Simulation summary

Compound  Space group  System  Functional  Remark  Result  expt.
Mg3ZnO4  Pm-3m  -  LDA  -  relative energy vs. the P3m1 polymorph -100.1 meV per atom  -
Fe2Pt3Ni3  Cmmm  +3% uniaxial strain along [010]  GGA-PBE  -  DOS within ~0.2 eV of EF 0.847 states/eV per atom; spin polarisation in the vicinity of the Fermi level -56.16 %; largest local magnetic moment (spin contribution) 3.124 μB; strain energy 6.771 meV per atom; uniaxial stress σ (positive in tension) 5.636 GPa  -
In4Se3S  P3m1  -  PBE+D3(BJ)  -  formation energy from the elements -0.50 eV atom⁻¹  -
Sr2CaF6  Immm  (001)-plane biaxial strain: +2.4%  GGA-PBEsol  -  strain energy 6.746 meV per atom; average of the two in-plane principal stresses (tension taken as positive) 2.909 GPa  -
hafnium titanate  C2  (001)-plane biaxial strain: +1%  B3LYP  -  calculated band gap Eg 4.37 eV  HfTiO4 (orthorhombic, Pbcn): optical gap 3.42 eV (nanostructure, nanocrystalline sputtered film, allowed indirect transition, optical transmission)
Sc4AsN3  Cm  -  HSE03  -  calculated Eg^dir 2.044 eV  -
RbLiTa2O6  P4/mmm  -  SevenNet-l3i5 (machine-learned potential)  -  volume per atom 13.0 Å3/atom  -
In2GaAlSb4  P-4m2  -  PBE+D3(BJ)  without LO-TO splitting  top zone-centre optical mode 312 cm⁻¹  -